Simulation summary

compound  symmetry  functional  volume [Å^3/atom]
V4Mo3Mn  P4/mmm  SevenNet-0 (machine-learned potential)  14
Cu3Au-type Pt3Ge  -  MS2  15
Sn4Si7C  P3m1  GFN1-xTB (tight binding)  23
Ti5Co4Al  P4/mmm  GGA-PBEsol  13